{"formula": "am-InGaZnO4", "case": "O atom (bonded to 1 In, 1 Ga and 1 Zn; to 2 In, 1 Ga and 1 Zn without the defect; 2.34 Å from the defect) at an O vacancy holding one H (charge +1; as H on metal; the missing O was bonded to 1 In, 1 Ga and 2 Zn; nearest metals Ga at 1.9 Å, In at 2.3 Å, Zn at 2.6 Å, Zn at 3.1 Å and In at 3.6 Å)", "xc": "r2SCAN", "remark": "such values missed their lab check; a learned potential made the glass; includes a lasting rearrangement of the glass", "electric quadrupole coupling constant C_Q of the O-17 nucleus [MHz]": 5.63, "quadrupolar asymmetry": 0.45}